Computed values

- Ta₃Ga in contact with a-ZrO₂: r2SCAN (remark: a learned potential made the glass; this method failed a lab check: effective work function on HfO₂) eWF 3.983 eV
- cubic zinc aluminate (100) with a tetragonal PZT 50/50 (110) [perovskite (100)] overlayer: r2SCAN+rVV10 smallest cross-interface atomic separation 1.78 Å, interface dipole -2.73 eV
- H-terminated diamond(100)/vanadium aluminum carbide interface: r2SCAN energy per unit interface area 2.31 J m-2
- cadmium selenide (0001)/dizirconium silicide interface: r2SCAN energy per unit interface area -0.20 J m-2